DFT results

HISS gives Hf2Zr2RuRh3 in P1 (remark: doubtful: it includes the strain energy of another functional's geometry) a configurational energy relative to the ordered Amm2 structure containing 40% unlike pairs of 43.27 meV per atom.